First-principles data

With r²SCAN+rVV10, we obtain for K2Sb (potassium antimonide) (R-3m, No. 166) a volumetric mass density of 2.80 g/cc and an E_coh of 2.10 eV/atom.

With r²SCAN+rVV10, we obtain for Si3Cl4F4 (Cc) a volumetric mass density of 2.06 g/cc, a decomposition energy (negative if stable) of 54 meV/atom and an E_coh of 4.29 eV/atom.

With DFT-r2SCAN, we obtain for SrCu3Te3 (strontium copper telluride) (R3m, No. 160) a volumetric mass density of 6.19 g/cc, a decomposition energy (negative if stable) of 83 meV/atom, an E_coh of 3.46 eV/atom and a DOS(E_F) of 0.42 per eV per atom.

Calculations on BeThB2O6 (P21/c) (no spin) with DFT-r2SCAN yield a volumetric mass density of 6.22 g/cc and an E_coh of 6.96 eV/atom.